Simulation summary

Formula  Symmetry  System  Functional  Remark  Anisotropic ¹⁸⁷Re hyperfine constant b (A∥ = a + 2b) [MHz]
beta-Ga2O3  C2/m  Re(Ga) center, charge +2, spin 1, on the Ga site with 6 O at a mean 2.00 Å, about C1 symmetry, nucleus: Re with 6 O at 1.88 to 2.05 Å, part of the defect and with the most spin  HSE06 hybrid DFT  transition-metal guests' couplings missed their lab check; the orbital term is left out, and may be large  120
corundum (Al2O3)  -  Re(Al) center, charge +2, spin 1, about C1 symmetry, nucleus: Re with 6 O at 1.88 to 2.00 Å, part of the defect and with the most spin  PBEsol on HSE06 geometries  transition-metal guests' couplings missed their lab check; the orbital term is left out, and may be large  103
4H-SiC  -  Re(Si) center, 4H polytype, charge 0, spin 1/2, on the hexagonal site of Si, about Cs symmetry, nucleus: Re with 4 C at 2.00 to 2.01 Å, part of the defect and with the most spin  DD-PBE0 on HSE06 geometries  transition-metal guests' couplings missed their lab check; a mean over unlike nuclei or directions; the orbital term is left out, and may be large  172
rutile TiO2  -  Re(Ti) center, charge 0, spin 3/2, about D2h symmetry, nucleus: Re with 6 O at 2.00 Å, part of the defect and with the most spin  HSE06 hybrid DFT  transition-metal guests' couplings missed their lab check; the orbital term is left out, and may be large  -5.21